First-principles data

With HSE, we obtain for an O vacancy with added 2 H near the interface of amorphous Al2O3 on amorphous In3GaZn2O8 (2.6 Å into the amorphous In3GaZn2O8 from interface 1) (remark: one site in one model; a metastable level; the glass itself may hold the carrier; the passivant doesn't stay bonded at the defect; includes a wider rearrangement of the stack; this method missed its lab check) a +3/+2 CTL referenced to the VBM of amorphous In3GaZn2O8 of 1.63 eV. With HSE, we obtain for a single oxygen vacancy flanked by 2 N that substitute for 2 O, near the interface of amorphous HfO2 on amorphous In3GaZn2O8 (d_int = 0.5 Å (in a-In3GaZn2O8, from interface #1)) (remark: one site in one model; the glass itself may hold the carrier; the defect moves or rebonds away from this site; a nearby site is lower; a lower state of another sort isn't counted; this method missed its lab check) a +4/0 CTL referenced to the VBM of amorphous In3GaZn2O8 of 2.13 eV.